{"formula": "Br-covered Nb(110) (0.8 Br atoms per nm² on the terrace)", "case": "etch step *NbBr2 + *Br → NbBr3(g) (the Nb is an adatom, and takes Br from the terrace), surface area of 1.23 nm² per cell", "xc": "r2SCAN+rVV10", "remark": "not checked against measurements; a higher saddle may lie on the way; the open-shell product is less sure", "overall barrier (largest rise from any state to a later one, desorption included) [eV]": 6.51}
{"formula": "in-diffusion of F at Ru/Si-terminated CsCl-structured RuSi(110)", "case": "9.6 F/nm² (7/cell), weakest-bound adatom, surface → subsurface (≤ 2.15 Å deep), most stable site of each, rest on the surface", "xc": "RPBE on rescaled rev-vdW-DF2 geometries", "remark": "not checked against measurements; metastable, as a structure with another adatom moved lies lower; the saddle leads to a state with a displaced host atom", "overall barrier (without zero-point energy) [eV]": 3.84}
{"formula": "diffusion of H toward the bulk at the Co/Si-terminated CoSi2(110) surface", "case": "9.9 H/nm² adlayer (8/cell), weakest-bound atom, subsurface ≤ 2.15 Å deep → 2.15–4.3 Å deep, most stable site of each range, rest on the surface", "xc": "r2SCAN+rVV10 on rescaled rev-vdW-DF2 geometries", "remark": "not checked against measurements", "overall barrier (without zero-point energy) [eV]": 0.23}
{"formula": "outward O migration at the mixed Si/Ti termination of C54-TiSi2(131)", "case": "axes a < b < c, 1.4 O atoms/nm², from the most stable site at most 2.15 Å below the surface to the most stable surface site", "xc": "BEEF-vdW on rescaled rev-vdW-DF2 geometries", "remark": "not checked against measurements; run without spin, though it may be magnetic", "overall barrier (without zero-point energy) [eV]": 0.09}
{"formula": "F out-diffusion at Al-terminated NiAl(100)", "case": "initial state: most stable site 2.15–4.3 Å deep, final state: most stable subsurface site down to 2.15 Å, moving atom: the most weakly adsorbed of 3 F per cell (4.5 nm⁻²), others remain adsorbed", "xc": "r2SCAN+rVV10 on rescaled rev-vdW-DF2 geometries", "remark": "not checked against measurements", "overall barrier (without zero-point energy) [eV]": 0.15}
{"formula": "OH-terminated SiO2(101) (α-cristobalite, single silanols, 4.9 OH nm⁻²)", "case": "etch step (*NH)Si(CH3)3 + HF(g) + H2O(g) → *NH2 + H2O(g) + SiF(CH3)3(g) (HF breaking the last Si-N back bond, with H2O as the proton's relay), simulation cell of 1.63 nm²", "xc": "HSE06-D3(BJ)//r2SCAN+rVV10", "remark": "r2SCAN+rVV10 missed its lab check on barriers; a better way to the gas may need less", "overall barrier (largest rise from any state to a later one, desorption included) [eV]": 1.21}
{"formula": "outward diffusion of H at the Mo/Si-terminated tetragonal MoSi2(110) surface", "case": "initial state: most stable site 2.15–4.3 Å deep, final state: most stable subsurface site down to 2.15 Å, moving atom: the most weakly adsorbed of 5 H per cell (9.3 nm⁻²), others remain adsorbed", "xc": "rev-vdW-DF2", "remark": "not checked against measurements", "overall barrier (without zero-point energy) [eV]": 0.43, "zero-point correction to the barrier [eV]": 0, "rate prefactor (300 °C) [s⁻¹]": 9.9e+12}
{"formula": "CuCl(110) surface", "case": "ligand transfer Cl* + Al(CH3)3 → CH3* + AlCl(CH3)2, which hands CH3 to a top Cu atom (originally bonded to 3 Cl), surface area of 1.60 nm² per cell", "xc": "r2SCAN+rVV10", "remark": "this method missed its lab check on barriers; a more strongly bound state lies off this path; no saddle was found; the product has a lower form; the whole slab distorted, so it may not be the real surface", "overall barrier (largest rise from any state to a later one, desorption included) [eV]": 1.42}
{"formula": "hydroxylated α-Al2O3(0001), with 15.3 bridging OH per nm²", "case": "reaction O-H* + WCl6 → O-WCl5* + HCl (first ligand exchange), 1.37 nm² cell", "xc": "rev-vdW-DF2//r2SCAN+rVV10", "remark": "r2SCAN+rVV10 missed its lab check on barriers; a higher saddle may lie on the way; other bonds change too; the saddle covers only a later part of the step", "overall barrier (largest rise from any state to a later one, desorption included) [eV]": 0.50}
{"formula": "inward oxygen diffusion at ZrSi2(021) (Si-terminated)", "case": "axes labelled so that c < a < b, coverage 1.6 nm⁻² O, lowest-energy site on the surface to lowest-energy site ≤ 2.58 Å below it", "xc": "r2SCAN+rVV10 on rescaled rev-vdW-DF2 geometries", "remark": "not checked against measurements; a lower route may have been missed", "overall barrier (without zero-point energy) [eV]": 2.75}
{"formula": "(2×1) Ge(100) with one hydrogen atom chemisorbed on each atom of the surface dimers", "case": "etch step (*Ge)2(*GeH)Ge• + F2(g) → (*Ge)2(*GeH)GeF + F(g) (the dangling bond taking F from F2), simulation cell of 1.28 nm²", "xc": "HSE06-D3(BJ)//r2SCAN+rVV10", "remark": "this method missed its lab check on barriers; no saddle was found; other bonds change too; semilocal DFT tends to lower or remove radicals' barriers", "overall barrier (largest rise from any state to a later one, desorption included) [eV]": 3.15}
{"formula": "outward N diffusion at TiSi(210) (Si/Ti termination)", "case": "axes b < c < a, the most weakly bound atom of an adsorbed layer of 5.1 N atoms/nm² (5 per cell), with the others left on the surface, from its most stable site up to 2.15 Å deep to that on the surface", "xc": "BEEF-vdW on rescaled rev-vdW-DF2 geometries", "remark": "not checked against measurements", "overall barrier (without zero-point energy) [eV]": 0.76}
{"formula": "O penetration into W(100)", "case": "starting at the energetically preferred surface site and ending at the preferred site in the first 2.15 Å below the surface, 1.2 O atoms/nm²", "xc": "rev-vdW-DF2", "remark": "this method missed its lab check", "overall barrier (without zero-point energy) [eV]": 4.66, "zero-point correction to the barrier [eV]": 0.01, "rate prefactor (300 °C) [s⁻¹]": 3.3e+12}
{"formula": "wurtzite-phase ZnO(10-10) carrying 3.0 terminal OH/nm², 3.0 bridging OH/nm² and 3.0 H2O/nm²", "case": "reaction O-H* + Hf(NMe2)4 → O-Hf(NMe2)3* + HNMe2 (first ligand exchange), A = 1.34 nm² per surface cell", "xc": "rev-vdW-DF2//r2SCAN+rVV10", "remark": "r2SCAN+rVV10 missed its lab check on barriers; a barrierless path may exist; includes a rearrangement after desorption", "overall barrier (largest rise from any state to a later one, desorption included) [eV]": 0.00}
{"formula": "outward H diffusion at the N-terminated (10-11) surface of ε-TaN", "case": "hydrogen at 1.2 atoms/nm², resurfacing from the most favorable site at most 2.15 Å deep to the most favorable surface site", "xc": "RPBE on rescaled rev-vdW-DF2 geometries", "remark": "not checked against measurements", "overall barrier (without zero-point energy) [eV]": 0.02}
{"formula": "outward diffusion of F at the Mo(100) surface", "case": "the most weakly bound atom of an adsorbed layer of 10.1 F atoms/nm² (8 per cell), with the others left on the surface, from its most stable site up to 2.15 Å deep to that on the surface", "xc": "rev-vdW-DF2", "remark": "not checked against measurements; a lower route may have been missed; the saddle leads to a state with another adatom moved", "overall barrier (without zero-point energy) [eV]": 0.00, "zero-point correction to the barrier [eV]": -0.02, "rate prefactor (300 °C) [s⁻¹]": 5.9e+12}
{"formula": "HfF4(100) slab with one more HfF4 unit", "case": "ligand transfer F* + SiHCl(CH3)2 → Cl* + SiHF(CH3)2, which hands Cl to the added Hf atom (originally bonded to 6 F), surface area of 1.52 nm² per cell", "xc": "RPBE//r2SCAN+rVV10", "remark": "r2SCAN+rVV10 missed its lab check on barriers; a more strongly bound state lies off this path", "overall barrier (largest rise from any state to a later one, desorption included) [eV]": 0.76}
{"formula": "α-AlF3(01-12) carrying one AlF3 adspecies", "case": "ligand transfer F* + AlCl(CH3)2 → CH3* + AlFCl(CH3), which hands CH3 to the added Al atom (originally bonded to 5 F), surface area of 1.92 nm² per cell", "xc": "HSE06-D3(BJ)//r2SCAN+rVV10", "remark": "r2SCAN+rVV10 missed its lab check on barriers; a higher saddle may lie on the way; a more strongly bound state lies off this path; the barrier may be largely the molecule's release from another site", "overall barrier (largest rise from any state to a later one, desorption included) [eV]": 2.02}
{"formula": "NH2/H-terminated AlN(10-10) (one NH2 per surface Al, one H per surface N)", "case": "reaction N-H* + BCl3 → N-BCl2* + HCl (first ligand exchange), in-plane supercell area of 0.93 nm²", "xc": "r2SCAN+rVV10", "remark": "this method missed its lab check on barriers; the path ends above the lowest product, and the step's own rise may be far lower", "overall barrier (largest rise from any state to a later one, desorption included) [eV]": 1.32}
{"formula": "N penetration into Al-terminated θ-CuAl2(001)", "case": "5.5 N/nm² adlayer (4/cell), weakest-bound atom, subsurface ≤ 2.15 Å deep → 2.15–5 Å deep, most stable site of each range, rest on the surface", "xc": "r2SCAN+rVV10 on rescaled rev-vdW-DF2 geometries", "remark": "not checked against measurements; a whole plane shifted sideways, so it may depend on the slab's size", "overall barrier (without zero-point energy) [eV]": 0.96}
{"formula": "H out-diffusion at the ferromagnetic Ni(111) surface", "case": "initial state: most stable site 2.15–4.3 Å deep, final state: most stable subsurface site down to 2.15 Å, moving atom: the most weakly adsorbed of 5 H per cell (10.5 nm⁻²), others remain adsorbed", "xc": "RPBE on rescaled rev-vdW-DF2 geometries", "remark": "not checked against measurements", "overall barrier (without zero-point energy) [eV]": 0.42}
{"formula": "H outdiffusion at Rh(211) (stepped surface)", "case": "hydrogen at 1.4 atoms/nm², resurfacing from the most favorable site at most 2.15 Å deep to the most favorable surface site", "xc": "BEEF-vdW on rescaled rev-vdW-DF2 geometries", "remark": "the same calculation in rev-vdW-DF2 missed its lab check", "overall barrier (without zero-point energy) [eV]": 0.07}
{"formula": "β-ZrF4(100) with one added ZrF4 unit", "case": "ligand transfer F* + HBr → Br* + HF, which hands Br to the added Zr atom (originally bonded to 6 F), surface area of 1.54 nm² per cell", "xc": "RPBE//r2SCAN+rVV10", "remark": "r2SCAN+rVV10 missed its lab check on barriers; a more strongly bound state lies off this path", "overall barrier (largest rise from any state to a later one, desorption included) [eV]": 0.43}
{"formula": "fluorinated monoclinic ZrO2(-111), with 18.0 F per nm²", "case": "ligand transfer F* + AlCl3 → Cl* + AlFCl2, which hands Cl to a top Zr atom (originally bonded to 5 F and 3 O), 1.33 nm² cell", "xc": "RPBE//r2SCAN+rVV10", "remark": "r2SCAN+rVV10 missed its lab check on barriers; a higher saddle may lie on the way; a more strongly bound state lies off this path; the starting site has a lower form; the surface is metastable, as it has a lower form", "overall barrier (largest rise from any state to a later one, desorption included) [eV]": 1.18}